- Cu(111) with an adatom, reaction Cu* + HCOOH(g) → Cu(HCOO)* + 0.5 H2(g) at the added Cu atom (originally bonded to 3 Cu), 1.37 nm² cell: RPBE//r²SCAN+rVV10 (remark: not checked against measurements) reaction energy of ligand uptake -0.33 eV
- bare α-Al2O3(0001), reaction AlCl3(CO)* + CO(g) → AlCl3(CO)2* at a top Al atom (originally bonded to 3 O), 1.37 nm² cell: ωB97M-V//r²SCAN+rVV10 (remark: not checked against measurements; a state may be metastable; the last uptake includes an O atom's return to its site) reaction energy of ligand uptake 0.09 eV